Computed values

Compound	Symmetry	System	Functional	Remark	Result
AuPd9In2	Cmmm	external pressure of 6 GPa	r2SCAN+rVV10	doubtful	DOS near E_F (about ±0.4 eV) 0.707 states/eV per atom
PtRh2Ni3Al6	Pmm2	+4.5% biaxial strain in the (100) plane	r2SCAN	-	DOS near E_F (about ±0.4 eV) 0.382 states/eV per atom
NaPb5	P-421m	on the lattice of NaSn5	PBEsol	-	DOS near E_F (about ±0.4 eV) 0.469 states/eV per atom
ZrNbRu2Si2	Pm	biaxially strained by +2% in the (010) plane	r2SCAN	-	DOS near E_F (about ±0.4 eV) 0.659 states/eV per atom; direction-averaged in-plane stress σ_ip (positive for tension) 4.684 GPa
HfTi7Si7Ge	Pm	at 1.5 GPa	PBEsol	-	DOS near E_F (about ±0.4 eV) 0.385 states/eV per atom
TaNb2CN2	C2/m	-	r2SCAN	-	DOS near E_F (about ±0.4 eV) 0.415 states/eV per atom
Ge2BiSb3S8	Cm	-	rev-vdW-DF2	-	DOS near E_F (about ±0.4 eV) 0.268 states/eV per atom
VMo3Te2S6	Pm	-0.8% uniaxial strain along [100]	r2SCAN+D3(BJ)	-	DOS near E_F (about ±0.4 eV) 0.344 states/eV per atom; elastic strain energy 0.677 meV/atom; uniaxial stress σ (positive in tension) -1.361 GPa
Ta2Nb2MoRuN6	P-6	-	PBE	-	DOS near E_F (about ±0.4 eV) 0.612 states/eV per atom
TaMoS2Se2	P3m1	biaxially strained by +1.5% in the (0001) plane	PBE+D3(BJ)	doubtful: the average over energy may be far from the value at the Fermi level itself, and can even change the other way	DOS near E_F (about ±0.4 eV) 0.357 states/eV per atom
Pd2LiBi	Pm-3m	-	r2SCAN	-	DOS near E_F (about ±0.4 eV) 0.354 states/eV per atom
MoGeSi	P21/m	+3% [100] uniaxial strain, lateral dimensions fixed	PBEsol	-	DOS near E_F (about ±0.4 eV) 0.154 states/eV per atom
δ-molybdenum mononitride	P63mc	-3% [0001] uniaxial strain, lateral dimensions fixed	PBEsol	doubtful: the average over energy may be far from the value at the Fermi level itself, and can even change the other way	DOS near E_F (about ±0.4 eV) 0.372 states/eV per atom
ordered W0.125Mo0.875N	Cm	external pressure of 6 GPa	RPBE	-	DOS near E_F (about ±0.4 eV) 0.400 states/eV per atom
Sn3Ge3As8	R-3m	at 0.5 GPa	r2SCAN	-	DOS near E_F (about ±0.4 eV) 0.505 states/eV per atom
SbB5N6	Amm2	lattice fixed to that of AlB5N6	GFN1-xTB (tight binding)	doubtful: it relaxed to a cell whose proportions differ from the given one's by over 8%	DOS near E_F (about ±0.4 eV) 0.334 states/eV per atom
ZrCo6Ge6	P6/mmm	-	PBEsol	-	DOS near E_F (about ±0.4 eV) 0.733 states/eV per atom
Sb2Se	Cmce	external pressure of 6 GPa	PBEsol	-	DOS near E_F (about ±0.4 eV) 0.472 states/eV per atom
thallium monotelluride (TlTe)	I4/mcm	biaxially strained by -1% in the (100) plane	PBEsol	doubtful	DOS near E_F (about ±0.4 eV) 0.248 states/eV per atom
Zr2Al3C4	P63/mmc	+1% biaxial strain in the (11-20) plane	PBE	-	DOS near E_F (about ±0.4 eV) 0.114 states/eV per atom; elastic strain energy 2.958 meV/atom; direction-averaged in-plane stress σ_ip (positive for tension) 3.942 GPa
ordered PdNi3Ge3.5Si0.5	Pm	biaxially strained by -0.5% in the (001) plane	AM05	-	DOS near E_F (about ±0.4 eV) 0.317 states/eV per atom
FePt2Ni9	Cmmm	biaxially strained by +3% in the (001) plane	PBE	-	DOS near E_F (about ±0.4 eV) 1.311 states/eV per atom; spin polarisation near the Fermi level -57.43 %; maximum local spin moment 2.922 μ_B; elastic strain energy 13.03 meV/atom; direction-averaged in-plane stress σ_ip (positive for tension) 5.567 GPa
RuIrCo	P3m1	ε_[11-20] = +2%, uniaxial	AM05	-	DOS near E_F (about ±0.4 eV) 1.229 states/eV per atom; maximum local spin moment 1.346 μ_B
W3TiS6Se2	P3m1	-	r2SCAN	-	DOS near E_F (about ±0.4 eV) 0.156 states/eV per atom